Simulation summary

Within r2SCAN, Y3RuZn2 in P4/mmm is found to have a volumetric mass density of 6.378 g/cc, a mean distance to the closest neighbouring atom of 3.012 Å, an a of 3.500 Å, a unit-cell edge length c of 10.59 Å and a Zn-site bond length averaged over the 14 nearest neighbours of 3.269 Å.
Bi6WO12 in R-3 was studied in LDA, where its m$_{e}$* equals 0.79 m₀.
rhombohedral Ta$_{2}$AlC in #160 (constrained to the V$_{2}$AlC lattice) was studied in SCAN, where its electronic density of states near the Fermi level (within about 0.2 eV) equals 0.227 states/eV per atom and its average v$_{F}$ equals 7.388 10⁵ m/s.
Within DD-PBE0, orthorhombic zinc tantalate (ZnTa$_{2}$O$_{6}$) in #44 is found to have a calculated E$_{gap}$ of 4.74 eV. When ZnTa2O6 (Pbcn) is measured, the band gap is 4.36 eV.
tetragonal W$_{8}$Hg in #139 was studied in PBEsol, where its formation enthalpy equals 0.28 eV atom⁻¹.
triclinic RaSnCl$_{3}$F$_{3}$ in #1 was studied in PBEsol, where its volume per atom equals 24.2 Å³ per atom.
Within LDA, SrSiP in P4/nmm (remark: doubtful: it includes the strain energy of another functional's geometry) is found to have a formation enthalpy of -0.60 eV atom⁻¹.
orthorhombic CuAgGa$_{4}$As$_{2}$S$_{4}$ in #21 was studied in HISS, where its reciprocal of the direction-averaged inverse hole effective mass equals 0.331 m₀ and its energy of mixing ΔE$_{mix}$ (reference states: CuGa$_{2}$AsS$_{2}$ and AgGa$_{2}$AsS$_{2}$, both in space group I$\bar{4}$m2) equals 8.267 meV per atom.